Computed values

Compound & Space group & Case & Theory & Wavenumber below which modes carry 50% of the heat in a polycrystal with 100 nm grains [cm^-1] & Wavenumber below which modes carry 90% of the heat in a polycrystal with 100 nm grains [cm^-1] \\
\hline
CaLa2PtO6 & No. 14 & at 300 kelvin & DFT-r2SCAN & 61 & 157 \\
ordered Ba0.75Sr0.25S & No. 65 & at 600 kelvin & r²SCAN+rVV10 & 53 & 118 \\
Tl2PbHfS4 & No. 15 & at 300 kelvin & r²SCAN+rVV10 & 27 & 136 \\
LiCrW2O8 & No. 15 & at 600 kelvin & r²SCAN+U & 72 & 403 \\
NbSe2Br2 & C2/m & at 600 K & r²SCAN+rVV10 & 41 & 79 \\
CaAl2SiN4 & No. 31 & at 300 kelvin & DFT-r2SCAN & 149 & 382 \\
Ca3Te2Se & No. 71 & at 600 kelvin & r²SCAN+rVV10 & 64 & 103 \\
Ruddlesden-Popper Sr3Fe2O6 & No. 139 & at 600 kelvin & r²SCAN+U & 85 & 384 \\
CsMgF3 (caesium magnesium fluoride) & No. 221 & at 300 kelvin & DFT-r2SCAN & 79 & 284 \\
BeP2 & P41212 & at 300 K & DFT-r2SCAN & 131 & 217 \\
Ca2CuAlO5 & Ima2 & at 600 K & DFT-r2SCAN & 90 & 463 \\
CdBeO2 & No. 33 & at 300 kelvin & DFT-r2SCAN & 78 & 392 \\
La3AlVSe7 & P63 & at 300 K & r²SCAN+rVV10 & 38 & 114 \\
MnThSe3 & No. 63 & at 300 kelvin & DFT-r2SCAN & 49 & 153 \\
In2AlMoO6 & No. 146 & at 600 kelvin & r²SCAN+U & 81 & 167 \\
ordered SrSe0.25S0.75 & No. 123 & at 600 kelvin & r²SCAN+rVV10 & 76 & 136 \\
Zr2Pt2AlBi & I-42d & at 600 K & DFT-r2SCAN & 55 & 99 \\
SiNF & No. 31 & at 300 kelvin & r²SCAN+rVV10 & 340 & 558 \\
SrZnOS (strontium zinc oxysulfide) & No. 36 & at 300 kelvin & DFT-r2SCAN & 72 & 153 \\
CrTeS4 & P2/m & at 300 K & r²SCAN+rVV10 & 86 & 183 \\
BaZrGe2O7 & No. 5 & at 300 kelvin & DFT-r2SCAN & 81 & 270 \\
BaY2Se4 & Pnma & at 600 K & r²SCAN+rVV10 & 51 & 122 \\
CsYZnSe3 & No. 63 & at 300 kelvin & r²SCAN+rVV10 & 54 & 155 \\
Sr2EuCu2GaO7 & No. 46 & at 600 kelvin & DFT-r2SCAN & 71 & 386 \\